DFT results

rhombohedral SrGeF6 [R-3], F_i^{0}, 32-atom cell, from the pure elements
functional: GGA-PBEsol
defect formation energy: 0.63 eV

hexagonal Y3O [P6_322], V_Y^{0}, 24-atom cell, Y-rich
functional: r²SCAN+SOC
defect formation energy: 1.98 eV

tetragonal Al2S2Se [I4_1md], Se_S^{0}, 40-atom cell, from the pure elements
functional: GGA-PBEsol
defect formation energy: 0.48 eV

trigonal Hf3Zr3NiBi2 [P31m], V_Zr^{0}, 27-atom cell, from the pure elements
functional: PET-MAD-S 1.6 (machine-learned potential)
defect formation energy: 2.28 eV

cubic Ti3AuN [Pm-3m], V_N^{0}, 35-atom cell, from the pure elements
functional: GGA-PBEsol
defect formation energy: 4.85 eV

hexagonal SnGe2C [P-6m2], V_Sn^{0}, 32-atom cell, from the pure elements
functional: LDA
remark: doubtful: it includes the strain energy of another functional's geometry
defect formation energy: 3.77 eV

monoclinic Sn2Si6C7Ge [Cm], V_Si^{0} (site 3 of 6), 32-atom cell, from the pure elements
functional: r²SCAN+SOC
remark: doubtful: it includes the strain energy of another functional's geometry
defect formation energy: 4.43 eV

GeSi5 [P-6m2], neutral Si-on-Ge antisite, 48-atom cell, Si-rich
functional: BLYP
remark: doubtful: it includes the strain energy of another functional's geometry
defect formation energy: 0.25 eV

tetragonal Ba3Sc2Cu2O5S2 [I4/mmm], V_O^{0} (site 1 of 2), 28-atom cell, from the pure elements
functional: HSE
remark: doubtful: it includes the strain energy of another functional's geometry
defect formation energy: 6.47 eV

K3TiTa2O9 [P-3m1], neutral O vacancy (next to 2 Ta), 30-atom cell, from the pure elements
functional: SevenNet-0 (machine-learned potential)
defect formation energy: 0.51 eV

monoclinic La2Cu2Ga [C2/m], V_La^{0}, 35-atom cell, from the pure elements
functional: r²SCAN
defect formation energy: 1.41 eV

Hf3VC4 [Pm-3m], neutral V vacancy, 32-atom cell, from the pure elements
functional: GGA-PBEsol
defect formation energy: 5.56 eV